Calculated properties

Compound & Symmetry & System & measured & Theory & Result \\
\hline
InAs & - & - & Knoop hardness = 374 kgf/mm², or 3.67 GPa (zincblende, 25 g load), longitudinal speed of sound = 4.2 km/s, transverse speed of sound = 2.35 km/s, Debye temperature = 249 K (sphalerite) & GFN1-xTB (tight binding) & Vickers hardness (empirical estimate) 2.091 GPa; longitudinal speed of sound in a polycrystal 3.548 km/s; transverse speed of sound in a polycrystal 1.573 km/s; elastic Debye temperature 173.8 K \\
orthorhombic TiSnPb2S6 & Amm2 & at 4 GPa & - & HSE06 & theoretical band gap 0.16 eV \\
WTaP2I2 & P-6m2 & - & - & rev-vdW-DF2 & density 8.848 g/cm³; mean distance to the nearest neighbour 2.667 Å; lattice constant a 3.428 Å; lattice constant c 12.55 Å; mean distance from the Ta site to its 6 nearest neighbours 2.509 Å \\
orthorhombic NiPtCo2 & Pmmm & - & - & LDA & net moment 1.10 μB/atom \\
tetragonal MgSnO2 & P4mm & - & - & LDA & energy of formation -1.82 eV/atom \\
monoclinic ordered Ga0.75Al0.25P & Cm & +1.5% biaxial strain in the (001) plane & - & PBE & longest distance from P to its first shell of neighbours 2.414 Å; strain normal to the (001) plane -1.026 % \\
TaSe2 & - & 2D form, +1.5% uniaxial strain along a shortest lattice vector & - & PBEsol & lowest optical phonon at the zone centre (negative if imaginary) 133.9 cm⁻¹ \\
orthorhombic In4Ta3Zr3 & Amm2 & - & - & PBE & energy of formation 0.12 eV/atom \\